DFT results

Measurements on NiSi (Pnma) find a band gap of 0 eV (metallic, no gap). With DFT (PBE), we obtain for nickel monosilicide (space group #65) a calculated energy gap of 0.00 eV.